Computed values

With r2SCAN+D4+SOC, we obtain for the (010) face of potassium hexafluoroarsenate [C2/m] (11.5 Å film) (remark: doubtful: it includes the strain energy of another functional's geometry) a surface energy of 0.1 J/m². With PBEsol, we obtain for Zr2Ge [P-62m] a density of states within about 0.4 eV of the Fermi level of 0.742 states/eV per atom. With HSE06, we obtain for the (001) face of Au1 Cs1 S1 Se2 [C2/c] (7.0 Å film) an electron affinity of 2.8 eV. With PET-MAD-S 1.6+D3(BJ) (machine-learned potential), we obtain for Ag1 B1 Se2 [P-1] an energy of formation of -0.1 eV per atom. Calculations on a (100)-oriented film of Ag1 In1 (about 13 Å thick (on the ordered crystal's own axes)) with PBEsol yield a work function of 4.0 eV. With PBEsol, we obtain for C3 Cr1 Ta1 Zr1 [Imm2] a density of states within about 0.4 eV of the Fermi level of 0.468 states/eV per atom, a spin polarisation near the Fermi level of 37.49 % and a largest spin moment on one atom of 1.766 μB. With PBEsol, we obtain for Ir1 La1 O6 Sb1 [P312] an elastic constant C13 of 106.0 GPa, an elastic constant C33 of 159.4 GPa, an elastic constant C44 of 58.22 GPa, a largest spin moment on one atom of 0.509 μB, a Poisson's ratio (Hill average) of 0.344 and a longitudinal speed of sound in a polycrystal of 5.372 km/s. With PBEsol, we obtain for PdBiSe [P213] a density of states within about 0.4 eV of the Fermi level of 0.411 states/eV per atom. With PET-OMat-S (machine-learned potential), we obtain for a neutral Ag vacancy (site 6 of 6) in Pt5Ag6 [Cm] (33-atom cell, Ag-rich) a defect formation energy of 0.8 eV. With r²SCAN, we obtain for a neutral La interstitial in SrLa2Bi9 [P4/mmm] (24-atom cell, from the pure elements) (remark: doubtful) a defect formation energy of 0.2 eV. With HISS, we obtain for a neutral native Si interstitial in Ca3 Cu4 Si2 [C2/m] (27-atom cell) a density of states within about 0.4 eV of the Fermi level of 0.274 states/eV per atom. Calculations on Bi substituting for Sb in I3 Sb1 Zn3 [Pm] (1 in 4) with r²SCAN yield a substitution energy of 0.6 eV. Calculations on Br2 Cs2 O1 Rb2 [I4/mmm] with PBE0-1/3 (remark: doubtful: it includes the strain energy of another functional's geometry) yield an energy of mixing from Rb4OBr2 and Cs4OBr2 in the I4/mmm structure of -27.51 meV/atom. With PBEsol, we obtain for I substituting for S (site 1 of 2) in Zn3S2Te [P3m1] (5.56% I) a computed widest gap near the Fermi level of 0.278 eV and a computed gap between filled and empty levels of 0.000 eV. With rVV10, we obtain for a freestanding sheet of H1 Te2 V1 [R3m] (3 layers) a hole mass (harmonic mean over directions) of 0.356 m_e. Calculations on a neutral Ir vacancy in Mg3Ir2RhSn3 [P-62m] (27-atom cell) with r²SCAN yield a density of states within about 0.4 eV of the Fermi level of 0.419 states/eV per atom. Calculations on Ag3 Hf3 Pt2 [P-62m] with HSE06 yield a density of states within about 0.4 eV of the Fermi level of 0.381 states/eV per atom, a shear modulus (Hill average) of 43.39 GPa, a Young's modulus (Hill average) of 117.5 GPa, an elastic constant C11 of 188.1 GPa, an elastic constant C12 of 119.5 GPa and an elastic constant C13 of 99.75 GPa. Calculations on the (100) face of Mn2 P2 Zr1 [I4/mmm] (7.6 Å film) with r2SCAN-L (remark: doubtful: it includes the strain energy of another functional's geometry) yield a surface energy of 2.4 J/m². Calculations on Zr6AlGa2N3 [C2/m] with PBEsol yield a longitudinal speed of sound in a polycrystal of 6.308 km/s, a transverse speed of sound in a polycrystal of 3.572 km/s and an elastic Debye temperature of 470.8 K. With PBEsol+SOC, we obtain for the (101) surface of PrZnSbO [P4/nmm] (3.7 Å film) a largest spin moment on one atom of 1.941 μB and a largest orbital moment on one atom, in size of 1.583 μB. With PBEsol, we obtain for a neutral K-site vacancy (9-fold site) in As4 K7 Nb1 [Pmn2_1] (24-atom cell, from the pure elements) a defect formation energy of 1.0 eV. With PBEsol+DMFT, we obtain for a neutral Ti-site vacancy (4-fold site) in Ni4 P4 Ti5 [P-1] (26-atom cell) a largest lasting moment of a d shell in the paramagnet of 0.158 μB and a largest instantaneous moment of a d shell of 1.635 μB. With PBEsol, we obtain for Co4ZnGa3 [R-3m] a density of states within about 0.2 eV of the Fermi level of 0.339 states/eV per atom. With HSE06, we obtain for SrSnO3 [R-3c] a lattice constant a of 5.738 Å, a lattice constant c of 13.89 Å, a density of 6.397 g/cm³, a mean distance to the nearest neighbour of 2.144 Å and a shortest distance between two atoms of 2.051 Å. As measured, SrSnO3 (perovskite, Pnma) has a density of 6.434 g/cm³ (from unit-cell volume).